Simulation summary

lanthanum yttrium sulfide LaYS3 (P21/m, no. 11), (100) slab, 15.6 Å thick film
functional: HSE06 hybrid DFT
ionization potential: 6.1 eV

calcium palladium gallium germanide Ca3Pd2Ga3Ge (P-62m, no. 189), (10-10) slab, 6.3 Å thick film
functional: r2SCAN meta-GGA
work function: 2.7 eV